{"formula": "TiMoC", "sg": "#119", "case": "(1 0 0) face, 8.5 Å film", "xc": "r2SCAN", "work function [eV]": 4.0}